First-principles data

Crystal & Space group & Case & Functional & Remark & Result \\
\hline
Rb$_2$SnSeTe & No. 11 & - & BLYP & - & harmonic average of the effective mass of holes over crystal directions 0.503 m_0 \\
HfTe & No. 129 & biaxially strained by +2.4% in the (001) plane & r2SCAN+D3(BJ) & - & lattice constant a 3.792 angstrom; unit-cell parameter c 6.977 angstrom; crystallographic density D$_x$ 10.13 g cm⁻³; mean distance to the closest neighbouring atom 2.956 angstrom; shortest Hf–neighbor distance in the first coordination shell 2.956 angstrom; longest Hf–X distance (X = first-shell neighbor) 3.203 angstrom \\
Ir$_2$Co$_8$NiRh & No. 5 & - & DFT (PBEsol) & - & ⟨d⟩ from the Rh site to its 12 NNs 2.548 angstrom \\
NdCuSn$_3$ & No. 107 & - & r2SCAN meta-GGA & not the ground state & largest on-site spin moment 3.099 Bohr magnetons \\